Computed values

According to PBE+U, NiLi₄Si₂O₇ in Cc has an a-axis lattice constant of 13.29 angstrom, a b of 5.461 angstrom, a unit-cell edge length c of 8.015 angstrom and a β (conventional cell) of 95.60 degrees.

According to LDA, Eu2HgIn in Fm-3m has a magnetic moment per atom of 3.61 μB/atom.